- YAl3N4 (Cm), In on Y's site, an ordered alloy, with the pure elements as reservoirs: rev-vdW-DF2 with HSE06 band edges (remark: not checked against measurements) formation energy (EF = Eg/2) 2.26 eV, ground-state defect charge for EF − EV = Eg/2 0.00 e
- tetragonal PbTiO3 (P4mm), Ga on Pb's site, with the pure elements as reservoirs: r²SCAN with HSE06 band edges (remark: not checked against measurements) formation energy (EF = Eg/2) 0.28 eV, ground-state defect charge for EF − EV = Eg/2 1 e
- baddeleyite-type HfO₂, Rh_Hf center, with the pure elements as reservoirs: hybrid DFT (HSE06) (remark: a hybrid suits this metal reservoir poorly; not checked against measurements) formation energy (EF = Eg/2) 8.94 eV, ground-state defect charge for EF − EV = Eg/2 -1 e, defect formation energy of the +3 charge state for EF at the valence band edge 8.21 eV, defect formation energy of the +1 charge state for EF at the valence band edge 9.13 eV, defect formation energy of the 0 charge state for EF at the valence band edge 10.00 eV, defect formation energy of the -1 charge state for EF at the valence band edge 11.79 eV
- ordered Ge₀.₂₅Si₀.₇₅ (P-4m2, #115), Re_Ge center, an ordered alloy, with the pure elements as reservoirs: r²SCAN with HSE06 band edges (remark: not checked against measurements) formation energy (EF = Eg/2) 2.61 eV, ground-state defect charge for EF − EV = Eg/2 -1 e
- ordered Sc₀.₁₂₅Al₀.₈₇₅N (Cm, #8), Taᵢ center, an ordered alloy, with the pure elements as reservoirs: hybrid DFT (HSE06) (remark: a lower state may be missing; a hybrid suits this metal reservoir poorly; not checked against measurements) formation energy (EF = Eg/2) 7.21 eV, ground-state defect charge for EF − EV = Eg/2 3 e, defect formation energy of the +4 charge state for EF at the valence band edge -2.71 eV, defect formation energy of the +3 charge state for EF at the valence band edge -0.86 eV, defect formation energy of the +2 charge state for EF at the valence band edge 1.97 eV, defect formation energy of the +1 charge state for EF at the valence band edge 5.42 eV
- rutile SnO₂ (P4₂/mnm, #136), Bᵢ center, with the pure elements as reservoirs: r²SCAN with HSE06 band edges (remark: a lower state may be missing; an unsure finite-size correction; not checked against measurements) formation energy (EF = Eg/2) -3.96 eV, ground-state defect charge for EF − EV = Eg/2 3 e
- β-Ga₂O₃ (C2/m, #12), H_O center, on the 4i site with 3 Ga neighbours at a mean 1.87 Å, with the pure elements as reservoirs: rev-vdW-DF2 with HSE06 band edges (remark: not checked against measurements) formation energy (EF = Eg/2) 3.07 eV, ground-state defect charge for EF − EV = Eg/2 1 e
- beta-Si₃N₄, Pb_Si center, with the pure elements as reservoirs: r²SCAN with HSE06 band edges (remark: not converged with the cell's size; not checked against measurements) formation energy (EF = Eg/2) 7.17 eV, ground-state defect charge for EF − EV = Eg/2 0.00 e
- 3C-SiC (F-43m, #216), Co_Si center, with the pure elements as reservoirs: rev-vdW-DF2 with HSE06 band edges (remark: not checked against measurements) formation energy (EF = Eg/2) 3.50 eV, ground-state defect charge for EF − EV = Eg/2 1 e
- rock-salt MgO, Cu_Mg center, with the pure elements as reservoirs: r²SCAN with HSE06 band edges (remark: not checked against measurements) formation energy (EF = Eg/2) 4.95 eV, ground-state defect charge for EF − EV = Eg/2 0.00 e
- 2H-WSe₂ (P6₃/mmc, #194), Si_Se center, with the pure elements as reservoirs: hybrid DFT (HSE06) (remark: not checked against measurements) formation energy (EF = Eg/2) 2.84 eV, ground-state defect charge for EF − EV = Eg/2 -1 e, defect formation energy of the 0 charge state for EF at the valence band edge 3.03 eV, defect formation energy of the -1 charge state for EF at the valence band edge 3.60 eV, defect formation energy of the -2 charge state for EF at the valence band edge 4.96 eV
- ferroelectric LiTaO3 (R3c), interstitial Mg, with the pure elements as reservoirs: hybrid DFT (HSE06) (remark: a lower state may be missing; the guest may have taken a host atom's site; not checked against measurements) formation energy (EF = Eg/2) -3.71 eV, ground-state defect charge for EF − EV = Eg/2 2 e, defect formation energy of the +2 charge state for EF at the valence band edge -9.20 eV, defect formation energy of the +1 charge state for EF at the valence band edge -4.04 eV
- cubic Dy₂O₃, Alᵢ center, with the pure elements as reservoirs: rev-vdW-DF2 with HSE06 band edges (remark: a lower state may be missing; an unsure finite-size correction; the guest's 4f shell is frozen; not checked against measurements) formation energy (EF = Eg/2) -0.30 eV, ground-state defect charge for EF − EV = Eg/2 3 e
- B-Ta₂O₅, Bᵢ center, with the pure elements as reservoirs: rev-vdW-DF2 with HSE06 band edges (remark: a lower state may be missing; not checked against measurements) formation energy (EF = Eg/2) -3.21 eV, ground-state defect charge for EF − EV = Eg/2 3 e
- α-AlF3 (R-3c), interstitial Ni, with the pure elements as reservoirs: rev-vdW-DF2 with HSE06 band edges (remark: a lower state may be missing; not checked against measurements) formation energy (EF = Eg/2) 3.60 eV, ground-state defect charge for EF − EV = Eg/2 1 e
- ordered Hf₀.₅Zr₀.₅O₂ (P-1, #2), Taᵢ center, an ordered alloy, with the pure elements as reservoirs: rev-vdW-DF2 with HSE06 band edges (remark: a lower state may be missing; an unsure finite-size correction; not checked against measurements) formation energy (EF = Eg/2) 2.32 eV, ground-state defect charge for EF − EV = Eg/2 4 e
- alpha-Al₂O₃, Nb_Al center, with the pure elements as reservoirs: hybrid DFT (HSE06) (remark: a hybrid suits this metal reservoir poorly; not checked against measurements) formation energy (EF = Eg/2) 3.83 eV, ground-state defect charge for EF − EV = Eg/2 1 e, defect formation energy of the +2 charge state for EF at the valence band edge -3.80 eV, defect formation energy of the +1 charge state for EF at the valence band edge -0.23 eV, defect formation energy of the 0 charge state for EF at the valence band edge 4.48 eV, defect formation energy of the -1 charge state for EF at the valence band edge 10.64 eV
- Si2ON2 (Cmc21), B on O's site, with the pure elements as reservoirs: rev-vdW-DF2 with HSE06 band edges (remark: not checked against measurements) formation energy (EF = Eg/2) 8.73 eV, ground-state defect charge for EF − EV = Eg/2 0.00 e
- α-GeTe, Mn_Ge center, with the pure elements as reservoirs: rev-vdW-DF2 with HSE06 band edges (remark: not checked against measurements) formation energy (EF = Eg/2) 0.20 eV, ground-state defect charge for EF − EV = Eg/2 0.00 e
- AlSb (F-43m), C on Sb's site, with the pure elements as reservoirs: rev-vdW-DF2 with HSE06 band edges (remark: not checked against measurements) formation energy (EF = Eg/2) 1.16 eV, ground-state defect charge for EF − EV = Eg/2 -1 e
- molybdenite (MoS₂) (P6₃/mmc, #194), Zn_Mo center, with the pure elements as reservoirs: rev-vdW-DF2 with HSE06 band edges (remark: not checked against measurements) formation energy (EF = Eg/2) 4.83 eV, ground-state defect charge for EF − EV = Eg/2 -1 e
- C (Fd-3m), interstitial Li, with the pure elements as reservoirs: hybrid DFT (HSE06) (remark: a lower state may be missing; not checked against measurements) formation energy (EF = Eg/2) 6.53 eV, ground-state defect charge for EF − EV = Eg/2 1 e, defect formation energy of the +1 charge state for EF at the valence band edge 3.88 eV, defect formation energy of the 0 charge state for EF at the valence band edge 8.62 eV
- α-TeO2 (P41212), interstitial F, with the pure elements as reservoirs: r²SCAN with HSE06 band edges (remark: a lower state may be missing; not checked against measurements) formation energy (EF = Eg/2) -1.34 eV, ground-state defect charge for EF − EV = Eg/2 -1 e
- tungstenite (WS₂) (P6₃/mmc, #194), Gd_W center, with the pure elements as reservoirs: hybrid DFT (HSE06) (remark: not converged with the cell's size; a hybrid suits this metal reservoir poorly; the guest's 4f shell is frozen; not checked against measurements) formation energy (EF = Eg/2) 0.58 eV, ground-state defect charge for EF − EV = Eg/2 -1 e, defect formation energy of the -1 charge state for EF at the valence band edge 1.37 eV
- CuAu-ordered Ga₀.₅Al₀.₅As (P-4m2, #115), Sb_Ga center, an ordered alloy, with the pure elements as reservoirs: rev-vdW-DF2 with HSE06 band edges (remark: not checked against measurements) formation energy (EF = Eg/2) 2.32 eV, ground-state defect charge for EF − EV = Eg/2 1 e
- ordered Ga₀.₁₂₅Al₀.₈₇₅N (Cm, #8), Ni_Ga center, an ordered alloy, with the pure elements as reservoirs: r²SCAN with HSE06 band edges (remark: not checked against measurements) formation energy (EF = Eg/2) 2.98 eV, ground-state defect charge for EF − EV = Eg/2 -1 e
- zircon (ZrSiO₄), Ga_Zr center, with the pure elements as reservoirs: rev-vdW-DF2 with HSE06 band edges (remark: not checked against measurements) formation energy (EF = Eg/2) 6.70 eV, ground-state defect charge for EF − EV = Eg/2 -1 e
- B4 ZnO, Bi_Zn center, with the pure elements as reservoirs: hybrid DFT (HSE06) (remark: not checked against measurements) formation energy (EF = Eg/2) 1.77 eV, ground-state defect charge for EF − EV = Eg/2 1 e, defect formation energy of the +1 charge state for EF at the valence band edge 0.50 eV
- distorted-rutile NbO₂ (I4₁/a, #88), H_O center, on the 16f site with 3 Nb neighbours at a mean 2.04 Å, with the pure elements as reservoirs: r²SCAN with HSE06 band edges (remark: a lower state may be missing; not checked against measurements) formation energy (EF = Eg/2) 4.42 eV, ground-state defect charge for EF − EV = Eg/2 1 e
- B-Nb₂O₅ (C2/c, #15), Cᵢ center, with the pure elements as reservoirs: hybrid DFT (HSE06) (remark: a lower state may be missing; not checked against measurements) formation energy (EF = Eg/2) -1.65 eV, ground-state defect charge for EF − EV = Eg/2 4 e, defect formation energy of the +4 charge state for EF at the valence band edge -10.00 eV, defect formation energy of the +3 charge state for EF at the valence band edge -6.60 eV, defect formation energy of the 0 charge state for EF at the valence band edge 4.28 eV
- Si₂CN₄ (Aea2, #41), P_Si center, with the pure elements as reservoirs: rev-vdW-DF2 with HSE06 band edges (remark: not checked against measurements) formation energy (EF = Eg/2) 2.89 eV, ground-state defect charge for EF − EV = Eg/2 1 e
- zinc-blende Ge₀.₅Si₀.₅, Mg_Ge center, with the pure elements as reservoirs: r²SCAN with HSE06 band edges (remark: not checked against measurements) formation energy (EF = Eg/2) 2.42 eV, ground-state defect charge for EF − EV = Eg/2 -1 e